Computed values

[PBE0-D3(BJ)//ωB97X-D3(BJ)] gas-phase dissociative electron attachment e⁻ + TeMeBr → TeBr + CH3⁻ (remark: not checked against measurements): 0 K thermochemical limit for the reaction = 2.25 eV
[B2GP-PLYP-D3(BJ)//ωB97X-D3(BJ)] fragmentation of a free Co(OAc) molecule into Co⁺ + OAc⁻ by inelastic electron scattering (remark: not checked against measurements; spin-contaminated; an electronic state is unsure): 0 K thermochemical limit for the reaction = 7.55 eV
[PBE0-D3(BJ)//ωB97X-D3(BJ)] the gas-phase ion-pair formation e⁻ + PH2(OiPr) → PH(OiPr)⁺ + H⁻ + e⁻ (remark: not checked against measurements): 0 K thermochemical limit for the reaction = 10.22 eV
[PBE0-D3(BJ)//ωB97X-D3(BJ)] gas-phase ion-pair formation e⁻ + Co(EtCp) → Co⁺ + EtCp⁻ + e⁻ (remark: not checked against measurements): 0 K thermochemical limit for the reaction = 8.70 eV
[B2GP-PLYP-D3(BJ)//ωB97X-D3(BJ)] dissociative electron attachment to gas-phase SOF yielding O⁻ and SF (remark: not checked against measurements): 0 K thermochemical limit for the reaction = 3.91 eV
[CCSD(T)//ωB97X-D3(BJ)] H-loss channel forming IrHCl2⁻ in DEA to gaseous IrH2Cl2 (remark: not checked against measurements): 0 K thermochemical limit for the reaction = -0.24 eV
[CCSD(T)//ωB97X-D3(BJ)] the gas-phase dissociative electron attachment e⁻ + SeCl(NHMe) → Se(NHMe) + Cl⁻ (remark: not checked against measurements): 0 K thermochemical limit for the reaction = -0.97 eV
[PBE0-D3(BJ)//ωB97X-D3(BJ)] gas-phase dissociative electron attachment e⁻ + Hf(iPr)(OMe)3 → Hf(OMe)3 + iPr⁻ (remark: not checked against measurements): 0 K thermochemical limit for the reaction = 3.22 eV
[ωB97M-V//ωB97X-D3(BJ)] electron-impact cracking of OsOCl3 gas to OsCl3⁺ + O + 2e⁻ (remark: not checked against measurements): 0 K thermochemical limit for the reaction = 13.84 eV
[PBE0-D3(BJ)//ωB97X-D3(BJ)] gas-phase dissociative ionization e⁻ + SiCl3(Me-amd) → SiCl2(Me-amd)⁺ + Cl + 2 e⁻, Me-amd: N,N'-dimethylacetamidinato (remark: not checked against measurements): 0 K thermochemical limit for the reaction = 9.43 eV
[ωB97M-V//ωB97X-D3(BJ)] H-loss channel forming GeH2(SH)⁻ in DEA to gaseous GeH3(SH) (remark: not checked against measurements): 0 K thermochemical limit for the reaction = 1.34 eV
[CCSD(T)//ωB97X-D3(BJ)] dissociative ionization of gaseous NbFCl3 into NbCl3 + F⁺ + 2 e⁻ by electron impact (remark: not checked against measurements): 0 K thermochemical limit for the reaction = 22.90 eV
[B2GP-PLYP-D3(BJ)//ωB97X-D3(BJ)] dissociative electron attachment to gas-phase PH2(SiH3) yielding H⁻ and PH(SiH3) (remark: not checked against measurements): 0 K thermochemical limit for the reaction = 2.86 eV
[CCSD(T)//ωB97X-D3(BJ)] gas-phase dissociative ionization e⁻ + AlF3(SMe2) → AlF3⁺ + Me2S + 2 e⁻ (remark: not checked against measurements): 0 K thermochemical limit for the reaction = 15.82 eV
[r2SCAN-D4//ωB97X-D3(BJ)] gas-phase ion-pair dissociation e⁻ + MoCl2 → MoCl⁺ + Cl⁻ + e⁻ (remark: not checked against measurements): 0 K thermochemical limit for the reaction = 8.70 eV
[PBE0-D3(BJ)//ωB97X-D3(BJ)] gas-phase dissociative ionization e⁻ + BBr3(py) → BBr2(py)⁺ + Br + 2 e⁻, py: pyridine (remark: not checked against measurements): 0 K thermochemical limit for the reaction = 9.06 eV
[ωB97M-V//ωB97X-D3(BJ)] gas-phase dissociative electron attachment e⁻ + InH2(OEt) → InH(OEt)⁻ + H (remark: not checked against measurements): 0 K thermochemical limit for the reaction = 1.11 eV
[B2GP-PLYP-D3(BJ)//ωB97X-D3(BJ)] gas-phase ion-pair dissociation e⁻ + SiFClBrI → SiFClI⁺ + Br⁻ + e⁻ (remark: not checked against measurements): 0 K thermochemical limit for the reaction = 8.41 eV
[B2GP-PLYP-D3(BJ)//ωB97X-D3(BJ)] gas-phase ion-pair formation e⁻ + RhCp(C2Me2) → Rh(C2Me2)⁺ + Cp⁻ + e⁻, C2Me2: 2-butyne (remark: not checked against measurements; a ground state's spin is unsure): 0 K thermochemical limit for the reaction = 9.46 eV
[PBE0-D3(BJ)//ωB97X-D3(BJ)] gas-phase ion-pair formation e⁻ + Al(iPr) → Al⁺ + iPr⁻ + e⁻ (remark: not checked against measurements): 0 K thermochemical limit for the reaction = 8.91 eV
[PBE0-D3(BJ)//ωB97X-D3(BJ)] dissociative electron attachment to gas-phase SnFCl3 yielding Cl⁻ and SnFCl2 (remark: not checked against measurements): 0 K thermochemical limit for the reaction = -0.03 eV
[ωB97M-V//ωB97X-D3(BJ)] gas-phase dissociative electron attachment e⁻ + Cu(hfac)(vtms) → Cu(vtms)⁻ (as loosely held pieces) + hfac, hfac: hexafluoroacetylacetonato, vtms: vinyltrimethylsilane (remark: not checked against measurements): 0 K thermochemical limit for the reaction = 4.18 eV
[PBE0-D3(BJ)//ωB97X-D3(BJ)] gas-phase dissociative electron attachment e⁻ + Mo(EtCp)(CO)2 → Mo(CO)2⁻ + EtCp (remark: not checked against measurements): 0 K thermochemical limit for the reaction = 3.04 eV
[PBE0-D3(BJ)//ωB97X-D3(BJ)] the gas-phase ion-pair formation e⁻ + TiF(OH) → TiF⁺ + OH⁻ + e⁻ (remark: not checked against measurements): 0 K thermochemical limit for the reaction = 10.50 eV